{"formula": "Cs (cesium)", "sg": "#225", "xc": "LAK", "lattice parameter a [Å]": 7.792}